Q: What does DFT (r2SCAN) give for IrIn3Sn intermetallic (C2/m)?
A: The L* is 80, the CIELAB a* is 0.00, the b* is 1 and the C*ab is 1.

Q: What does DFT (r2SCAN) give for Sc6PtAl3 intermetallic (P2_1/m)?
A: The total spin magnetic moment with spin-orbit coupling is 1.33 μB per formula unit.